Simulation summary

According to r²SCAN, an O atom (bonded to 3 In and 1 Zn at 2.08 to 2.18 Å) in amorphous InGaZnO4 of low density (5.53 g/cm³) (defect-free, quenched sample 5) (remark: such values missed their lab check; a learned potential made the glass) has a ¹⁷O quadrupole coupling C_Q (eQV_zz/h) of 1.41 MHz and an asymmetry parameter η of the electric field gradient tensor of 0.66.